Computed values

formula  system  theory  remark  harmonic wavenumber [cm-1]
α-cristobalite SiO2(101) with 4.9 single silanols per nm²  band of the bend of NH bonded to N and Ru (mixed with the twist of NH2 bonded to N and Ru; the higher in wavenumber of 2 such; one mode per cell) at the reacting site after the step O-Ru(EtCp)* + N2H4 → O-Ru(NHNH2)* + EtCpH (earlier: Ru(EtCp)(dmpd) binds at O-H and loses dmpd as Hdmpd; dmpd = 2,4-dimethylpentadienyl), 1.6 nm² cell  rev-vdW-DF2  such values missed their lab check in r2SCAN+rVV10; the product may have lower forms  1354